formula  system  functional  remark  result
O-covered Ru(0001) (1.0 O atoms per nm² on the terrace)  etch step *RuO + *O → RuO2(g) (the Ru is an adatom, and takes O from the terrace), 1.01 nm² supercell  r²SCAN+rVV10  a structure isn't fully relaxed; the saddle may be that of another motion  Bader charge of the reacting O atom in the activated complex -0.96 e
IrF3 adsorbed on Ir(111)  -  RPBE//rev-vdW-DF2  the same calculation in rev-vdW-DF2 missed its lab check  E_ads (negative if bound) -2.99 eV; energy of formation from Ir(s), HF(g) and H₂(g) 1.93 eV